Pb4SSe2Te (Imma), Imma order with 62% unlike pairs
functional: GFN1-xTB (tight binding)
B$_{0}$: 100 GPa

Mn$_{2}$Pt$_{3}$Pd$_{3}$ (P1)
functional: PET-OMat-S (machine-learned potential)
remark: doubtful
polycrystalline shear modulus in the Voigt-Reuss-Hill approximation: 54.47 GPa
Hill-averaged Young's modulus: 143.2 GPa
ω$_{max}$(Γ) of the simulation cell: 266.6 cm⁻¹
Hill-averaged Poisson ratio: 0.314
longitudinal wave speed c$_{L}$ in a polycrystal: 3.808 km/s
transverse acoustic velocity v$_{T}$ in polycrystalline form: 1.982 km/s

YGeTaO$_{6}$ (P4$_{2}$nm)
functional: PBEsol
m$_{e}$*: 1.11 m₀

HfFe2 (Fd-3m)
functional: HISS
remark: doubtful
volume: 15.3 Å^3/atom